DFT results

Compound; Case; Functional; Remark; Electronic contribution to the mean static polarizability [Å^3]
gaseous BiCl; name: bismuth monochloride; ωB97M-V without VV10//ωB97X-D3(BJ); not checked against measurements; 9.13
gaseous Ga(vinyl)2; name: divinylgallium; ωB97M-V without VV10//ωB97X-D3(BJ); not checked against measurements; 13.3
gaseous BMe2(SiCl3); name: dimethyl(trichlorosilyl)borane; ωB97M-V without VV10//ωB97X-D3(BJ); not checked against measurements; 15.7
gaseous V(OMe)2; name: dimethoxovanadium; ωB97M-V without VV10//ωB97X-D3(BJ); not checked against measurements; 11.2
gaseous Si(nPr)Cl2; name: dichloro(propyl)silicon; ωB97M-V without VV10//ωB97X-D3(BJ); not checked against measurements; 14.2
gaseous AsMe2(NCO); name: (isocyanato)dimethylarsine; ωB97M-V without VV10//ωB97X-D3(BJ); not checked against measurements; 11.9
gaseous ZnEt(OSiH3); name: ethyl(siloxo)zinc; ωB97M-V without VV10//ωB97X-D3(BJ); not checked against measurements; 11.9
gaseous GeH2F; name: fluorogermyl radical; ωB97M-V without VV10//ωB97X-D3(BJ); not checked against measurements; 5.05
gaseous MoOBr2; name: dibromooxomolybdenum; ωB97M-V without VV10//ωB97X-D3(BJ); not checked against measurements; 12.8
gaseous SnF4(PMe3); name: tetrafluoro(trimethylphosphine)tin; ωB97M-V without VV10//ωB97X-D3(BJ); not checked against measurements; 14.6
gaseous Al(nPr)Cl; name: chloro(propyl)aluminium; ωB97M-V without VV10//ωB97X-D3(BJ); not checked against measurements; 13.2
gaseous Y(OMe)2; name: dimethoxoyttrium; ωB97M-V without VV10//ωB97X-D3(BJ); not checked against measurements; 21.9
gaseous SbO(OH); name: hydroxooxoantimony; ωB97M-V without VV10//ωB97X-D3(BJ); not checked against measurements; 6.63
gaseous GaH3(thf); name: trihydrido(tetrahydrofuran)gallium; ωB97M-V without VV10//ωB97X-D3(BJ); not checked against measurements; 12.7
gaseous Pt(acac); name: (acetylacetonato)platinum; ωB97M-V without VV10//ωB97X-D3(BJ); not checked against measurements; 15.8
gaseous SnMe(OH); name: hydroxo(methyl)tin; ωB97M-V without VV10//ωB97X-D3(BJ); not checked against measurements; 9.43
gaseous In(vinyl)2; name: divinylindium; ωB97M-V without VV10//ωB97X-D3(BJ); not checked against measurements; 14.5
gaseous CoBr(CO); name: bromo(carbonyl)cobalt; ωB97M-V without VV10//ωB97X-D3(BJ); not checked against measurements; 10.1
gaseous SnOBr2; name: dibromooxotin; ωB97M-V without VV10//ωB97X-D3(BJ); not checked against measurements; 12.8
gaseous CoBr(CO)3; name: bromotricarbonylcobalt; ωB97M-V without VV10//ωB97X-D3(BJ); "not checked against measurements; a ground state's spin is unsure"; 14.2
gaseous Ir(CO)(PF3); name: carbonyl(trifluorophosphine)iridium; ωB97M-V without VV10//ωB97X-D3(BJ); not checked against measurements; 12.6
gaseous MoCpH2; name: (cyclopentadienyl)dihydridomolybdenum; ωB97M-V without VV10//ωB97X-D3(BJ); not checked against measurements; 14.4
gaseous Nb(NtBu)(NEt2)3; name: (tert-butylimido)tris(diethylamido)niobium (TBTDEN); ωB97M-V without VV10//ωB97X-D3(BJ); not checked against measurements; 41.8
gaseous Bi(OtBu)3; name: tris(tert-butoxo)bismuth; ωB97M-V without VV10//ωB97X-D3(BJ); not checked against measurements; 30.4
gaseous MoCl5(SMe); name: pentachloro(methanethiolato)molybdenum; ωB97M-V without VV10//ωB97X-D3(BJ); "not checked against measurements; spin-contaminated"; 24.1
gaseous GaBr2I; name: dibromoiodogallium; ωB97M-V without VV10//ωB97X-D3(BJ); not checked against measurements; 15.9
gaseous GaO(OH); name: hydroxooxogallium; ωB97M-V without VV10//ωB97X-D3(BJ); not checked against measurements; 5.24
gaseous SnCl2Br; name: bromodichlorotin; ωB97M-V without VV10//ωB97X-D3(BJ); not checked against measurements; 13.9
gaseous [TaCl5]2; name: tantalum pentachloride dimer; ωB97M-V without VV10//ωB97X-D3(BJ); not checked against measurements; 34.1
gaseous SnCl2(NH3); name: amminedichlorotin; ωB97M-V without VV10//ωB97X-D3(BJ); not checked against measurements; 12.6
gaseous SeBr; name: selenium monobromide; ωB97M-V without VV10//ωB97X-D3(BJ); not checked against measurements; 7.44
gaseous SnMe(SiH3); name: methyl(silyl)tin; ωB97M-V without VV10//ωB97X-D3(BJ); not checked against measurements; 14.2